At the r²SCAN level, TiCoRuGe [F$\bar{4}$3m] shows a number of electrons in occupied 3d states per Ti atom of 2.9, a centroid of the occupied Ti 3d PDOS (E$_{F}$ = 0) of -2.73 eV, a number of electrons in occupied 3d states per Co atom of 7.9, a centroid of the occupied Co 3d PDOS (E$_{F}$ = 0) of -2.45 eV, a number of electrons in occupied 4d states per Ru atom of 7.5 and a centroid of the occupied Ru 4d PDOS (E$_{F}$ = 0) of -2.97 eV.
According to r²SCAN, Ca$_{3}$Ni$_{3}$Si$_{2}$ [Pnma] has an interband contribution to ε$_{2}$ at 0.5 eV of 60, an interband contribution to ε$_{2}$ at 0.75 eV of 54, an interband contribution to ε$_{2}$ at 1 eV of 29, an interband contribution to ε$_{2}$ at 1.25 eV of 23, an interband contribution to ε$_{2}$ at 1.5 eV of 19 and an interband contribution to ε$_{2}$ at 2 eV of 11.
According to r²SCAN, T′-phase samarium cuprate has a Pugh's ductility index (B/G) of 2.23, a longitudinal wave velocity of 5.68 km s⁻¹, a transverse speed of sound of 3.01 km s⁻¹, a mean sound speed of 3.36 km s⁻¹, a characteristic Debye temperature Θ of 425 K and a κ$_{L}$,min of 1.2 W m⁻¹ K⁻¹.
At the r²SCAN level, HfZr$_{2}$In$_{3}$ [Cmmm] (remark: metallic, and in good metals electrons carry most of the heat) shows a Pugh's ductility index (B/G) of 1.80, a longitudinal wave velocity of 4.46 km s⁻¹, a transverse speed of sound of 2.52 km s⁻¹, a mean sound speed of 2.80 km s⁻¹, a characteristic Debye temperature Θ of 299 K and a κ$_{L}$,min of 0.68 W m⁻¹ K⁻¹.
At the r²SCAN level, Pt6Bi2P [C2/m] shows a number of electrons in occupied 5d states per Pt atom of 9.0, a centroid of the occupied Pt 5d PDOS (E$_{F}$ = 0) of -3.42 eV, a number of electrons in occupied 6s states per Bi atom of 1.9, a centroid of the occupied Bi 6s PDOS (E$_{F}$ = 0) of -10.77 eV, a number of electrons in occupied 6p states per Bi atom of 2.8 and a centroid of the occupied Bi 6p PDOS (E$_{F}$ = 0) of -4.48 eV.
According to r2SCAN+rVV10, C25H32F6NO2PRu [P1] has an average F Bader charge of -0.83 e.
According to r2SCAN shifted to the HSE06 gap, Pb2GdAl3O8 [Pn-3m] has a long-wavelength refractive index of 1.91, an optical permittivity ε$_{opt}$ of 3.64, a refractive index at 589 nm of 1.95, an Abbe no. of 28, a direct absorption edge (α = 1 μm⁻¹) of 4.48 eV and a computed absorption onset relative to the band gap of 0.42 eV.
At the r²SCAN level, YbAgSn [P-6m2] shows a d$_{NN}$(Ag–Sn) of 2.76 Å, a d$_{NN}$(Yb–Ag) of 3.14 Å and a d$_{NN}$(Yb–Sn) of 3.19 Å.
According to r2SCAN+rVV10, AgPdSbSe3 [P212121] has a G of 12.1 GPa, a modulus of elasticity in tension of 32.8 GPa, a Poisson ratio (ν) of 0.35, a density of 6.71 g/cm3, a bulk modulus B of 36.0 GPa and an A^U of 2.0.
According to HSE, K$_{3}$Na$_{2}$TeO$_{6}$ [C2/m] has a max abs(m) in O atomic spheres of 0.26 μB.
According to r²SCAN, MgAgZn4 [F-43m] has an interband contribution to ε$_{2}$ at 3 eV of 15 and an interband contribution to ε$_{2}$ at 5 eV of 2.6.
According to r2SCAN+rVV10, AgVO3·H2O [Pnma] has an elastic tensor component C$_{44}$ of 21.4 GPa, an elastic tensor component C$_{55}$ of 5.5 GPa and an elastic tensor component C$_{66}$ of 22.7 GPa.
At the r²SCAN level, Tl2Pb2Ge2O7 [P-3m1] shows a computed direct gap E$_{g}$,dir with spin-orbit coupling included of 2.93 eV.
According to r²SCAN, Ca$_{4}$Au$_{5}$Zn$_{2}$ [P2/m] has a resistivity × MFP, worst axis of 21.0 ×10⁻¹⁶ Ω m².
According to r2SCAN+U, BaVF$_{6}$ [C2/m] has an energy above the convex hull of 0.0 meV atom⁻¹ and a density of 4.46 g/cm3.
Experiment gives CrB2 (P6/mmm) a band gap of 0 eV (a metal, no gap). At the r²SCAN level, AlB2-type chromium diboride shows a computed bandgap energy of 0.0 eV.